formula; space group; system; functional; result; measured
AlCu; P-6m2; (11-20) surface, 7.0 Å film; DFT (LDA); surface energy γ 1.54 J m⁻²; -
monoclinic magnesium metasilicate; C2/m, No. 12; (001) surface, 16.5 Å thick film; DFT-PBEsol; surface energy γ 1.58 J m⁻²; -
monoclinic AlGa3B2P6; Cm, No. 8; -; DFT-PBE; "a-axis lattice constant 6.342 angstrom; b 11.00 angstrom; c-axis lattice parameter 6.374 angstrom"; -
trigonal elemental selenium; P3121, No. 152; -; PBE+D3; calculated E_gap 0.45 eV; band gap 1.77 eV (hexagonal)